tetragonal MnNi2Zn in I4/mmm, tetragonal, (100) face, film thickness 7.5 Å; HSE12s; largest spin moment on one atom 4.381 μB
tetragonal Ru2RhNi2Al5 in P4mm, tetragonal; GGA-PBEsol; lowest optical phonon at the zone centre (negative if imaginary) 85.38 cm⁻¹
monoclinic In8Ga4Sb5P7 in C2, monoclinic; DFT-LDA; computed band gap 0.00 eV
tetragonal ordered BiOCl0.5Br0.5 in P4mm, tetragonal, 2D sheet, 1L nanosheet; WC; computed smallest direct gap 3.059 eV
tetragonal Y2Pd6B in P4/mmm, tetragonal; DFT-LDA; density of states within about 0.4 eV of the Fermi level 0.374 states/eV per atom
cubic AgS2 in Pa-3, cubic, neutral Ag antisite on the S site, 24-atom supercell, S-rich conditions; MACE-MPA-0 (machine-learned potential); formation energy 0.84 eV
MgZn3W4O16 in C2; GAM (remark: doubtful: it includes the strain energy of another functional's geometry); formation energy -1.70 eV/atom
orthorhombic TaCo2B4 in Immm, orthorhombic, (100) face, film thickness 7.6 Å; HSE; computed band gap 0.00 eV